First-principles data

Task: estimate the r²SCAN+rVV10 result for perovskite LaAlO3 ((110) film at +2% biaxial strain, space group C2/c, pseudocubic axes a ≤ b) (remark: this method missed its lab check; r2SCAN+rVV10 missed a lab check of how strain shifts anatase's soft mode).
Answer: soft-mode share of the ionic permittivity along a 0.11